Computed values

## copper magnesium vanadium oxide (CuMg₂V₂O₈) (P2₁/c, monoclinic), T = 300 K
r2SCAN results
lattice thermal conductivity along the a axis: 7.4 W/mK
κ_lat (b axis): 7.7 W/mK
κ_L along c: 6.2 W/mK

## SnRuSbO6 (P42nm), at 300 K
r2SCAN results
κ_ph: 32 W/mK
k_L (no isotope scattering): 33 W/mK
lattice contribution to the thermal conductivity with 100 nm grains: 16 W/mK
thermal diffusivity of the lattice: 12 mm²/s
C_V/V: 2.64 MJ/(m³ K)
heat-capacity-weighted mean anharmonic linewidth relative to frequency (%): 0.68

## PbFCl-type samarium oxide chloride, T = 300 K
r2SCAN results
lattice thermal conductivity along the a axis: 7.8 W/mK
κ_lat (b axis): 7.8 W/mK
κ_L along c: 1.9 W/mK

## YBiTe3 (P21/m), at 300 K
r²SCAN+rVV10 results
κ_ph: 1.4 W/mK
k_L (no isotope scattering): 1.4 W/mK
lattice contribution to the thermal conductivity with 100 nm grains: 0.91 W/mK
thermal diffusivity of the lattice: 1.2 mm²/s
C_V/V: 1.13 MJ/(m³ K)
heat-capacity-weighted mean anharmonic linewidth relative to frequency (%): 2.1

## NdPO₄ (neodymium(III) phosphate) (P6₂22, hexagonal), T = 600 K
r2SCAN results
lattice thermal conductivity along the a axis: 2.0 W/mK
κ_lat (b axis): 2.0 W/mK
κ_L along c: 3.6 W/mK

## intermetallic Co₂Al₅ (P6₃/mmc, hexagonal), T = 600 K
r2SCAN results
remark: metallic, and in good metals electrons carry most of the heat; the lattice part leaves out scattering by electrons, so may be too high
lattice thermal conductivity along the a axis: 3.5 W/mK
κ_lat (b axis): 3.5 W/mK
κ_L along c: 4.3 W/mK

## CsAuPSeS₂ (C2/m, monoclinic), T = 300 K
r²SCAN+rVV10 results
κ_ph: 1.2 W/mK
k_L (no isotope scattering): 1.2 W/mK
lattice contribution to the thermal conductivity with 100 nm grains: 0.90 W/mK
thermal diffusivity of the lattice: 0.89 mm²/s
C_V/V: 1.33 MJ/(m³ K)
heat-capacity-weighted mean anharmonic linewidth relative to frequency (%): 2.3

## Sr2YSbO6 (P21/c), at 300 K
r2SCAN results
lattice thermal conductivity along the a axis: 3.2 W/mK
κ_lat (b axis): 3.3 W/mK
κ_L along c: 3.4 W/mK

## intermetallic Mn₂CoSn (Imm2, orthorhombic), T = 600 K
r2SCAN results
remark: metallic, and in good metals electrons carry most of the heat; the lattice part leaves out scattering by electrons, so may be too high
κ_ph: 2.0 W/mK
k_L (no isotope scattering): 2.0 W/mK
lattice contribution to the thermal conductivity with 100 nm grains: 1.8 W/mK
thermal diffusivity of the lattice: 0.75 mm²/s
C_V/V: 2.71 MJ/(m³ K)
heat-capacity-weighted mean anharmonic linewidth relative to frequency (%): 4.9

## Sr3BN3 (P4/mmm), at 300 K
r2SCAN results
κ_ph: 4.8 W/mK
k_L (no isotope scattering): 4.8 W/mK
lattice contribution to the thermal conductivity with 100 nm grains: 3.6 W/mK
thermal diffusivity of the lattice: 2.5 mm²/s
C_V/V: 1.89 MJ/(m³ K)
heat-capacity-weighted mean anharmonic linewidth relative to frequency (%): 2.7

## copper nickel oxide (CuNi₃O₄) (Cmmm, orthorhombic), T = 300 K
r²SCAN+U results
κ_ph: 17 W/mK
k_L (no isotope scattering): 17 W/mK
lattice contribution to the thermal conductivity with 100 nm grains: 9.3 W/mK
thermal diffusivity of the lattice: 4.6 mm²/s
C_V/V: 3.65 MJ/(m³ K)
heat-capacity-weighted mean anharmonic linewidth relative to frequency (%): 2.0

## Er₂O₂(CN₂) (P-3m1, trigonal), T = 300 K
r2SCAN results
κ_ph: 8.6 W/mK
k_L (no isotope scattering): 8.7 W/mK
lattice contribution to the thermal conductivity with 100 nm grains: 6.2 W/mK
thermal diffusivity of the lattice: 3.9 mm²/s
C_V/V: 2.23 MJ/(m³ K)
heat-capacity-weighted mean anharmonic linewidth relative to frequency (%): 1.8